According to SevenNet-0 (machine-learned potential), MgSiF₆ (Fm3̄m) has an incompressibility of 88 GPa.

According to HSEsol, BaCdPt2Ga (I-4m2) has a density of states within about 0.2 eV of the Fermi energy of 0.401 states/eV per atom.

At the rVV10+SOC level, Ba2HfS2Se2 (I4/mmm) (+2.4% biaxial strain in the (001) plane) (remark: without LO-TO splitting) shows a top zone-centre optical mode of 291 cm-1.

According to BLYP, SrZnPdGe₂ (I4̄m2) has a density of states within about 0.2 eV of the Fermi energy of 0.364 states/eV per atom.

At the r2SCAN level, Li₃Lu₃Zn₂Ag (P6̄2m) shows a formation enthalpy of -0.17 eV/atom.

At the r²SCAN+D3(BJ) level, NbV₃O₁₀ (Pm) shows a formation enthalpy of -2.54 eV/atom.

At the PBEsol level, HfPtSi (P-62m) shows a Debye temperature from elastic wave velocities of 338.1 K.

At the PET-MAD-S 1.6 (machine-learned potential) level, CaPtN (P42/mmc) (+4.5% biaxial strain in the (110) plane, other dimensions held) shows a frequency of the lowest Γ-point optical mode (negative values denote imaginary frequencies) of 41.17 cm-1.

According to HSE06, antiperovskite Mg₃NBi has a calculated Eg of 1.27 eV.

According to HSE06, Ca₂Rh₃Zn (R3̄m) has an elastic stiffness c33 of 193.6 GPa, an elastic stiffness c44 of 34.38 GPa, a Voigt-Reuss-Hill Poisson ratio ν_VRH of 0.326, a longitudinal acoustic velocity (polycrystalline average) of 4.876 km s⁻¹, a shear sound speed (polycrystalline) of 2.477 km s⁻¹ and a Debye temperature from elastic wave velocities of 316.9 K.

At the WC level, Pd₄Pt₄Ag (I4/mmm) (remark: doubtful: it includes the strain energy of another functional's geometry) shows a ΔE_mix vs. I4/mmm Pt₈Ag and I4/mmm Pd₈Ag of -21.88 meV atom⁻¹.

At the EAM (force field) level, Ni₃PdAg (C2/c) (remark: without LO-TO splitting) shows a top zone-centre optical mode of 250 cm-1.

At the r2SCAN level, CuTi2Sb2P (Cm) shows a mean interatomic distance between antimony and its 5 nearest neighbouring atoms of 2.785 Å and a mean interatomic distance between phosphorus and its 5 nearest neighbouring atoms of 2.645 Å.

At the HSE06 level, NaAgYInI₆ (R3) ((0001) biaxial strain, ε = -2%) shows a lattice strain Δd/d0 of the (0001) planes of 2.284 %.

According to r²SCANh+SOC, TiAs₂S₆ (R3) ((0001) biaxial strain, ε = -0.75%) has a calculated smallest valence-to-conduction band gap at the same k-point of 2.181 eV.

At the r2SCAN level, NaMgAgF₆ (P312) (lattice parameters set to NaMgCuF₆ values) (remark: doubtful: the cells may be in different spin or electronic states, so their differences needn't come from the stated change) shows a calculated Eg of 0.00 eV.

According to HSEsol, YCo₄Sn (Cmmm) has an average volume per atom of 15.9 Å³/atom.

At the r2SCAN level, NbRhAl₂ (P4/mmm) shows a Debye temperature from elastic wave velocities of 492.2 K.

According to HSE06, Ag₂B₂STe₂Se (C2) has a calculated smallest valence-to-conduction band gap at the same k-point of 1.803 eV.

According to MACE-MPA-0 (machine-learned potential), K₂SrGeCl₆ (R3) has an average volume per atom of 31.9 Å³/atom.

According to PET-MAD-S 1.6 (machine-learned potential), Ca₂Ir₂ZnSi (P4mm) has a shear modulus (VRH average) of 37.18 GPa, a VRH Young's modulus of 88.47 GPa, an elastic stiffness c11 of 138.3 GPa, an elastic stiffness c12 of 25.86 GPa, an elastic stiffness c13 of 26.59 GPa and an elastic stiffness c33 of 47.04 GPa.

At the PET-OMAD-S (machine-learned potential) level, ZrHf₂B₆ (P6/mmm) shows an average volume per atom of 9.9 Å³/atom.

At the HSE06 level, CaLaInSn (F-43m) shows an average volume per atom of 29.7 Å³/atom.

At the HSE06 level, WGe₂ (I4/mmm) (uniaxially strained by +0.75% along [100]) shows a frequency of the lowest Γ-point optical mode (negative values denote imaginary frequencies) of 164.9 cm-1.

At the PBEsol level, Ca₃Si₅ (P6̄2m) (remark: without LO-TO splitting) shows a top zone-centre optical mode of 441 cm-1.

At the PBEsol level, Sc₂YN₃ (P2₁/m) shows an average volume per atom of 12.2 Å³/atom.

According to HSE12s, LaNiCu₂ (R3m) has a density of states within about 0.2 eV of the Fermi energy of 0.430 states/eV per atom and a mean carrier speed at the Fermi energy of 4.458 10⁵ m/s.

According to PBEsol, Mg₂Cd₄Se₃STe₂ (P1) has an average volume per atom of 28.8 Å³/atom.

According to RS-DDH, CsScO₂ (P6₃/mmc) has a calculated smallest valence-to-conduction band gap at the same k-point of 4.898 eV.

At the PBEsol level, TaNb₅C₆ (P6̄) shows an average volume per atom of 11.9 Å³/atom.

According to optB86b-vdW, W₄Si₃Ge (C2/m) (lattice parameters set to Ti₄Si₃Ge values) (remark: doubtful: a control may not isolate what it is meant to, or may not be quite as described) has a density of states within about 0.2 eV of the Fermi energy of 0.733 states/eV per atom.

According to PET-OMat-S (machine-learned potential), Mn₄Pd₄Ge (I4/mmm) (remark: not the ground state) has a frequency of the lowest Γ-point optical mode (negative values denote imaginary frequencies) of 78.16 cm-1.